Computed values

- alpha-Al2O3 (space group R-3c), Ir on Al's site, charge +1, spin 1/2, about C3 symmetry, nucleus: O with 3 Al at 1.88 to 2.07 Å and 1 Ir at 1.99 Å, 1.99 Å from the atom with the most spin, mean of 3 alike: HSE06 principal ¹⁷O hyperfine value (smallest in size) 2.41 MHz, principal ¹⁷O hyperfine value (middle in size) 3.87 MHz, principal ¹⁷O hyperfine value (largest in size) -14.7 MHz, core-polarization part of the isotropic ¹⁷O hyperfine coupling 3.45 MHz
- monoclinic HfO2 (space group P21/c), calcium on the hafnium site paired with silicon on the hafnium site, charge -1, spin 1/2, about C1 symmetry, nucleus: O with 1 Si at 1.83 Å and 2 Hf at 2.12 Å, 2.48 Å from the atom with the most spin: HSE06 (remark: this charge is never the stable one) principal ¹⁷O hyperfine value (smallest in size) 0.25 MHz, principal ¹⁷O hyperfine value (middle in size) 0.34 MHz, principal ¹⁷O hyperfine value (largest in size) -9.43 MHz, core-polarization part of the isotropic ¹⁷O hyperfine coupling 2.46 MHz
- monoclinic ZrO2 (space group P21/c), La on Zr's site next to La on Zr's site, charge -1, spin 1/2, about C1 symmetry, nucleus: O with 3 Zr at 2.06 to 2.15 Å, 2.56 Å from the atom with the most spin: HSE06 (remark: this charge is never the stable one) principal ¹⁷O hyperfine value (smallest in size) -2.78 MHz, principal ¹⁷O hyperfine value (middle in size) -2.83 MHz, principal ¹⁷O hyperfine value (largest in size) -36.8 MHz, core-polarization part of the isotropic ¹⁷O hyperfine coupling 9.42 MHz
- ordered Hf0.5Zr0.5O2 (space group Pc), yttrium on the zirconium site, polar orthorhombic phase, Hf and Zr in alternate (001) planes, charge +1, spin 1, about C1 symmetry, nucleus: O with 2 Hf at 2.08 to 2.13 Å, 1 Zr at 2.20 Å and 1 Y at 3.04 Å, 4.61 Å from the atom with the most spin: HSE06 (remark: a lower, rearranged state exists) principal ¹⁷O hyperfine value (smallest in size) 0.15 MHz, principal ¹⁷O hyperfine value (middle in size) 0.26 MHz, principal ¹⁷O hyperfine value (largest in size) -12.0 MHz, core-polarization part of the isotropic ¹⁷O hyperfine coupling 3.38 MHz
- quartz (SiO2) (space group P3221), fluorine on the oxygen site paired with hafnium on the silicon site, charge 0, spin 1/2, about C1 symmetry, nucleus: O with 2 Si at 1.62 Å, 1.62 Å from the atom with the most spin, the higher in isotropic coupling's size of 2 such: HSE06 (remark: this charge is never the stable one) principal ¹⁷O hyperfine value (smallest in size) -50.4 MHz, principal ¹⁷O hyperfine value (middle in size) -51.5 MHz, principal ¹⁷O hyperfine value (largest in size) -102 MHz, core-polarization part of the isotropic ¹⁷O hyperfine coupling 12.8 MHz
- MgO (space group Fm-3m), Nb on Mg's site, charge 0, spin 3/2, about Oh symmetry, nucleus: O with 5 Mg at 2.02 to 2.12 Å and 1 Nb at 2.21 Å, 2.21 Å from the atom with the most spin, mean of 6 alike: HSE06 principal ¹⁷O hyperfine value (smallest in size) -1.99 MHz, principal ¹⁷O hyperfine value (middle in size) -1.99 MHz, principal ¹⁷O hyperfine value (largest in size) 4.26 MHz, core-polarization part of the isotropic ¹⁷O hyperfine coupling 2.09 MHz